PET-OMat-S (machine-learned potential) run on NiLi7 (space group Fm-3m, cubic) finished: incompressibility = 27 GPa
PBEsol run on CuSiBiS (space group R3m, rhombohedral) finished: incompressibility = 59 GPa
PET-MAD-S 1.6 (machine-learned potential) run on Hg2MgSTe2 (space group Cm, monoclinic) finished: incompressibility = 42 GPa
PBEsol run on Ba2AlTaO6 (space group Fm-3m, cubic) finished: incompressibility = 176 GPa
PBEsol run on BaCa2C3N6 (space group C2/m, monoclinic) finished: incompressibility = 66 GPa
MACE-MPA-0 (machine-learned potential) run on La2CuAl3 (space group P3m1, trigonal) finished: incompressibility = 52 GPa
HSE06 run on MgZnSe2 (space group Pna21, orthorhombic) finished: incompressibility = 55 GPa
PBEsol run on HgSiN2 (space group I-42d, tetragonal) finished: incompressibility = 186 GPa
MACE-MPA-0+D3(BJ) (machine-learned potential) run on In4AlAs2Sb3 (space group Cm, monoclinic) finished: incompressibility = 50 GPa
PBEsol run on Mg2CdP2 (space group P3m1, trigonal) finished: incompressibility = 66 GPa
MACE-MPA-0+D3(BJ) (machine-learned potential) run on Rb2CaSnO4 (space group P2/m, monoclinic) finished: incompressibility = 78 GPa
PBEsol run on Hf2SiB6 (space group P6/mmm, hexagonal) finished: incompressibility = 202 GPa